BaCa$_3$Pd, film, in (10-10) orientation,, about 14 Å thick (on the ordered crystal's own axes), with La for the outermost Ba | HSE06 | calculated electronic band gap: 0.00 eV